Task: estimate the r2SCAN ΔSCF on r2SCAN+rVV10 geometries result for a surface Co atom (bonded to 9 Co, and to C and Al of the adsorbate; 0.1 Å above the adsorbate-free surface's top heavy atom) beside intact adsorbed AlEt3 on bare Co(0001) (coverage 1.19 per nm²) (remark: its lab check passed, but had no case like this; partly dissociated, with a bond stretched by over 18%; at best metastable, as a reacted form is lower; about the mean of a spin-split line).
Answer: cobalt 2p3/2 core-electron binding energy shift (ΔCEBE) from the same level in the substrate -0.01 eV, initial-state contribution to the Co 2p3/2 core-level shift relative to the substrate peak -0.16 eV and final-state relaxation term in BE(Co 2p3/2) − BE(substrate Co 2p3/2) 0.15 eV